Sb$_4$SeTe$_5$ [No. 10] by rev-vdW-DF2 => formation enthalpy -0.16 eV/atom
KNa$_2$CrO$_4$ [No. 121], Ba$_{K}$, substitution level 1/4 by HSE06 hybrid DFT => total spin magnetic moment of the cell 5 μ_B, highest spin moment of any atom 1.457 μ_B
ordered Sr0.5Ca0.5Y2S4 [R3m, #160], neutral O_i defect, 28-atom supercell, referenced to the pure elements by MACE-MPA-0 (machine-learned potential) => ΔE$_f$ -1.74 eV
SrAgCu(100) [No. 119], film 4.3 angstroms in thickness by DFT (PBEsol) => WF 3.34 eV
Sc5RuAl4 [P4/mmm] by r2SCAN meta-GGA => theoretical energy band gap 0.00 eV
WFeIr$_6$ [No. 123], Ag$_{Ir}$ (site 2 of 2), substitution level 1/24 by HSE06 hybrid DFT => near-Fermi-level density of states (DOS, window half-width ≈ 0.4 eV) 0.378 states/eV per atom, total spin magnetic moment of the cell 0.000 μ_B, highest spin moment of any atom 3.744 μ_B
Ir$_4$Mg$_3$Si [No. 69] by r2SCAN meta-GGA => lattice parameter a 6.040 Å, b-axis length 6.038 Å, cell length c 12.28 Å, calculated density 12.90 g/cm^3, mean distance to the closest neighbouring atom 2.601 Å, average distance from Mg to its 8 nearest neighbors 2.649 Å
Cs2AuCuSe2 [C2/m], (010) surface, 10.8 Å film by r²SCAN+SOC (remark: doubtful: it includes the strain energy of another functional's geometry) => specific surface energy 0.25 J/m²
Rb$_2$ThPbS$_4$ [No. 10], V$_{Th}$[0], periodic cell with 32 atoms by DD-r²SCANH => theoretical HOMO-LUMO energy gap ΔE$_{HL}$ 1.998 eV
Ta$_2$NbW$_2$Mo$_4$ [No. 12] by r2SCAN meta-GGA (remark: doubtful: it includes the strain energy of another functional's geometry) => formation enthalpy -0.13 eV/atom
InGaSn2 [P4/mmm], Cd substituting for Ga, 1 in 8 by HSE06 hybrid DFT (remark: doubtful: the k-mesh, or the interpolation on it, may be too coarse) => substitutional energy 0.48 eV
In$_2$Al$_3$P$_5$ [No. 119], S$_{P}$ (next to 4 In), substitution level 1/25 by PET-OMat-S (machine-learned potential) => substitutional energy -0.50 eV